{"compound": "V2CdCaO7", "space_group": "C2", "method": "DFT-PBEsol", "G_VRH [GPa]": 28.38, "Young's modulus E in the Hill approximation [GPa]": 76.56, "highest phonon frequency at q = 0 for the cell used in the calculation [cm-1]": 916.8, "formation energy referenced to the C2/m phases of Ca2V2O7 and Cd2V2O7 [meV atom⁻¹]": 2.364, "ν (Hill average)": 0.349, "longitudinal sound velocity v_l (polycrystalline) [km/s]": 5.613}
{"compound": "WIr", "system": "(110) film, about 8 Å thick ({100} on the underlying cubic axes), with Ni for the outermost Ir", "method": "DFT-PBEsol", "work function Φ [eV]": 4.35}
{"compound": "CrAsSe", "space_group": "Pca21", "system": "neutral Cr vacancy, 24-atom cell", "method": "DFT-r2SCAN", "mean outward NN displacement Δr around the defect [Å]": 0.159, "maximum host-atom displacement [Å]": 0.359}
{"compound": "TiHf2S6", "system": "neutral Ti vacancy (V_Ti) in a sheet, relative to the pure elements, supercell of 36 atoms", "method": "DFT-PBEsol", "remark": "doubtful", "E_f [eV]": 8.32}
{"compound": "Cu6NiPt5(001) surface", "space_group": "Immm", "system": "d_slab = 5.7 Å", "method": "DFT-PBEsol", "remark": "doubtful", "mean density of states in a window of roughly ±0.2 eV centred on E_F [states/eV per atom]": 1.033}
{"compound": "Cu3SbSe4", "space_group": "Pmn21", "system": "P replacing Se (P_Se) (site 1 of 3), 1-in-16 replacement", "method": "DFT-r2SCAN", "a [Å]": 7.924, "b-axis lattice constant [Å]": 6.854, "cell length c [Å]": 6.582, "average nearest-neighbor distance at the 4-coordinate dopant site [Å]": 2.287, "relative change in volume per atom [%]": -1.213}
{"compound": "SrLi2SiO4", "space_group": "I-42m", "system": "neutral Si vacancy (V_Si), periodic cell with 32 atoms", "method": "PBEsol+SOC", "cell spin magnetic moment [μ_B]": 4, "maximum spin magnetic moment on a single atom [μ_B]": 0.683, "largest magnitude of the atomic orbital moment μ_L [μ_B]": 0.011}
{"compound": "InAu3Mg4(10-10) surface", "space_group": "R-3m", "system": "d_slab = 4.1 Å", "method": "HISS", "theoretical band gap [eV]": 0.00}
{"compound": "BaBF5(100) surface", "space_group": "Pmn21", "system": "d_slab = 9.9 Å", "method": "DFT-r2SCAN", "theoretical direct band gap [eV]": 7.684}
{"compound": "AlGaAsSb", "space_group": "R3m", "method": "HSE03", "theoretical band gap [eV]": 0.31}
{"compound": "Ni5Ti3(110) surface", "space_group": "P4/mmm", "system": "d_slab = 6.5 Å", "method": "DFT-HSE06", "work function Φ [eV]": 4.12}
{"compound": "hcp Fe", "space_group": "P63/mmc", "system": "substitutional Ir (Ir_Fe), 1-in-36 replacement", "method": "PBEsol+DMFT", "highest long-lived on-site d-electron moment in the paramagnetic (PM) phase [μ_B]": 0.368, "largest instantaneous d-shell magnetic moment [μ_B]": 1.870}
{"compound": "Al7P5As2", "space_group": "R3m", "method": "DFT-r2SCAN", "a [Å]": 3.914, "cell length c [Å]": 67.12}
{"compound": "Sc6As5Se(010) surface", "space_group": "C2/m", "system": "d_slab = 11.5 Å", "method": "DFT-r2SCAN", "mean NN distance [Å]": 2.668, "extent of the slab's atomic coordinates along the surface normal [Å]": 9.923, "minimum nearest-neighbour distance [Å]": 2.591}
{"compound": "Os2RuP12", "space_group": "P-1", "method": "DFT-HSE06", "strong-absorption onset (α = 10 μm⁻¹) [eV]": 2.586, "R(589 nm) [%]": 37.77, "refractive index at 589 nm": 4.189, "extinction coefficient k at 589 nm": 0.013, "refractive index at 193 nm": 2.613, "extinction coefficient k at 193 nm": 3.067}
{"compound": "Ga2SSe2", "space_group": "Imm2", "system": "Te replacing Se (Te_Se), 1-in-18 replacement", "method": "DFT-HSE06", "theoretical width of the largest electronic gap close to E_F [eV]": 2.449, "theoretical HOMO-LUMO gap [eV]": 2.449}
{"compound": "SnLi6Si2F18", "space_group": "P3", "method": "DFT-HSE06", "E_form [eV atom⁻¹]": -3.13}
{"compound": "W3TaS4Se4", "space_group": "Pmm2", "system": "Sb replacing Se (Sb_Se) (next to 3 W), 1-in-8 replacement", "method": "DFT (LDA)", "mean density of states in a window of roughly ±0.4 eV centred on E_F [states/eV per atom]": 0.450}
{"compound": "TaSi2", "space_group": "P3212", "system": "Mg replacing Ta (Mg_Ta), 1-in-9 replacement", "method": "DFT-r2SCAN", "ΔE_sub [eV]": 2.79}
{"compound": "Al3Ir4Fe", "space_group": "P4/mmm", "system": "neutral Al vacancy (V_Al) (site 2 of 3), relative to the pure elements, supercell of 32 atoms", "method": "MACE-MPA-0 (machine-learned potential)", "E_f [eV]": 3.08}
{"compound": "AuCsSe3(001) surface", "space_group": "C2/c", "system": "d_slab = 7.1 Å", "method": "HISS+SOC", "theoretical direct band gap [eV]": 2.804}
{"compound": "CrTi2N3", "space_group": "C2/m", "system": "Bi replacing Ti (Bi_Ti) (site 2 of 3), with 25% bismuth", "method": "r2SCAN+rVV10", "mean density of states in a window of roughly ±0.4 eV centred on E_F [states/eV per atom]": 0.253, "spin polarization near the Fermi level [%]": 43.64, "cell spin magnetic moment [μ_B]": 5.715, "maximum spin magnetic moment on a single atom [μ_B]": 2.503}
{"compound": "MgTi3O6", "space_group": "R-3", "method": "DFT-PBEsol", "remark": "without LO-TO splitting", "highest optical phonon frequency at Γ [cm-1]": 594}
{"compound": "RuPt", "space_group": "P-6m2", "system": "(11-20) surface, 6.9 Å film", "method": "WC", "mean density of states in a window of roughly ±0.2 eV centred on E_F [states/eV per atom]": 1.557}
{"compound": "ZrNbMn2", "space_group": "P4/mmm", "system": "(110) surface, 8.7 Å film", "method": "MACE-MPA-0 (machine-learned potential)", "surface energy γ [J/m²]": 1.79}
{"compound": "Sr4PbSe5", "space_group": "I4/m", "method": "DFT-r2SCAN", "harmonic average of the effective mass of holes over crystal directions [m_0]": 0.408}
{"compound": "MgAgBi", "system": "(110) film, about 12 Å thick, with Cu for the outermost Ag", "method": "DFT-HSE06", "theoretical band gap [eV]": 0.00}
{"compound": "Bi2Sb2SeTe5", "space_group": "C2/m", "system": "neutral Bi vacancy (V_Bi), relative to the pure elements, supercell of 30 atoms", "method": "PET-MAD-S 1.6+D3(BJ) (machine-learned potential)", "E_f [eV]": 2.61}
{"compound": "WSSe", "space_group": "Pnma", "system": "nanosheet, layer count 3", "method": "DFT-r2SCAN", "CBM depth below vacuum [eV]": 3.82}
{"compound": "ZrRuFeSn", "space_group": "F-43m", "system": "neutral Fe-on-Sn antisite, 32-atom cell", "method": "DFT-r2SCAN", "remark": "doubtful", "mean outward NN displacement Δr around the defect [Å]": -0.078, "maximum host-atom displacement [Å]": 0.079}
{"compound": "RhAsP", "space_group": "P21/c", "method": "DFT-HSE06", "theoretical band gap [eV]": 1.01}
{"compound": "Cd2MgTe3", "space_group": "Cc", "method": "DFT-HSE06", "a [Å]": 7.995, "b-axis lattice constant [Å]": 13.85, "cell length c [Å]": 8.002, "theoretical density [g/cc]": 5.027, "mean NN distance [Å]": 2.812, "lattice angle β of the conventional cell [°]": 109.5}